NbWB (Cmcm) | SevenNet-l3i5 (machine-learned potential) | volume 13 Å³ per atom
Rb₂Tl₄TaNbSe₈ (P4̄2m, no. 111) | PET-OMat-S (machine-learned potential) | volume 35 Å³ per atom
Ti₂NiP (P2₁/m, no. 11) | DFT-PBEsol | volume 14 Å³ per atom
Ni₄PdAlGa₂ (P4/mmm, no. 123) | DFT-PBEsol | volume 12 Å³ per atom
Ti₄AlC₂S (P6̄m2, no. 187) | DFT-PBEsol | volume 13 Å³ per atom
Ba₄Ru₄As₃P (I4mm, no. 107) | r2SCAN+SOC | volume 29 Å³ per atom
VNiGe (P2₁/m, no. 11) | DFT-PBEsol | volume 12 Å³ per atom
Cu₂HgIn₂S₅ (Cm, no. 8) | DFT-PBEsol | volume 22 Å³ per atom